The reaction Hf(NMe2)4 → HfC8H24N4(H)* (in which the surface's O-H bond parts, with what it took from the surface in brackets; Hf(NMe2)4 = tetrakis(dimethylamido)hafnium) at a full inhibitor layer of p-toluidine (bound by toluidine + OH* → C7H8N* + H2O; 4.2 per nm²), less one molecule per cell, on OH-terminated amorphous HfO2 (6.7 OH nm⁻²) (1.19 nm² surface unit cell, gas-phase pressure of 10 Pa) was studied in transition-state theory on rev-vdW-DF2//r2SCAN+rVV10 (remark: not checked against measurements; one patch of a glass that a learned potential made; with estimated vibrations), where its Arrhenius activation energy Ea with the adsorbed state as initial state, T = 250 °C equals 0.63 eV, its common logarithm of the forward reaction rate coefficient (per second, from the adsorbed state) at 250 °C equals 3.0, its log10 kr (reverse reaction, kr in s⁻¹) at 250 °C equals 9.7 and its log10 of the gross forward rate per site in s⁻¹ at 250 °C, not corrected for the reverse reaction equals -6.1.